Compound & Symmetry & Case & Theory & Remark & Result & measured \\
\hline
Hf$_2$MnIr & I4/mmm, #139 & - & r2SCAN & - & density of states within about 0.4 eV of the Fermi level 0.230 states/eV per atom & - \\
BaN$_6$ & Fddd, #70 & - & r2SCAN+D3(BJ) & - & static permittivity 6.3 & BaN6 (P21/m): static permittivity 7.7 \\
La$_2$CoNiO$_6$ & R-3, #148 & - & optB88-vdW & - & calculated band gap 0.00 eV & - \\
LiYPtSi & F-43m, #216 & - & MACE-MPA-0 (machine-learned potential) & - & volume 16.8 Å³/atom & - \\
4H-ZnS & P6$_3$mc, #186 & pressurized to 5 GPa & HSE06 & - & calculated smallest direct gap 3.567 eV & ZnS (4H, P63mc) at ambient pressure: band gap 3.85 eV \\
TiMo & I4/mmm & - & HSE06 & - & density of states within about 0.2 eV of the Fermi level 0.937 states/eV per atom & - \\
Sc$_3$C$_2$ & P-3m1, #164 & pressurized to 15 GPa & MACE-MPA-0 (machine-learned potential) & doubtful: it relaxed to a cell whose proportions differ from the given one's by over 8% & volume 13.9 Å³/atom & - \\
LaCuSn3 & I4mm & - & rMS-RPBEl & - & calculated band gap 0.00 eV & - \\
PbP2O6 & C2/m & - & PBEsol & without LO-TO splitting & top optical phonon 1221 cm-1 & - \\
SrAg3Ga2 & P6/mmm & - & PET-OMAD-S (machine-learned potential) & - & energy of formation -0.27 eV/atom & - \\
TiAgB & Cmcm & -1.2% biaxial strain in the (100) plane & PBEsol & - & lowest optical phonon at the zone centre (negative if imaginary) 154.1 cm⁻¹ & - \\
ordered NaBr$_{0.5}$Cl$_{0.5}$ & Cmmm, #65 & - & r2SCAN & doubtful: the cell and its end members may not have kept one structure & energy of mixing from NaBr and NaCl in the P42/mnm structure 1.151 meV/atom & - \\
EuMg$_2$Au & Cmcm, #63 & - & r2SCAN+SOC & - & net moment 1.78 μB/atom & - \\
ordered Mg$_{0.5}$Zn$_{0.5}$Se & P-4m2, #115 & - & SCAN+rVV10 & - & volume 24.1 Å³/atom & - \\
Hf2SiO & P63/mmc & +1.5% biaxial strain in the (0001) plane & HSE06 & - & volume 14.7 Å³/atom & - \\
AuSbSe2 & R-3m & - & PET-OMat-S (machine-learned potential) & - & volume 32.2 Å³/atom & - \\